First-principles data

Task: estimate the DFT-HSE06 result for trigonal Ti6O in P-31m, #162 (r2SCAN-relaxed structure).
Answer: ρλ along the a axis at constant λ 26.4 ×10⁻¹⁶ Ω m², (ρ₀λ)_c, constant mean free path 12.1 ×10⁻¹⁶ Ω m² and ratio λ/⟨σ⟩ of mean free path to direction-averaged conductivity (constant λ) 18.9 ×10⁻¹⁶ Ω m²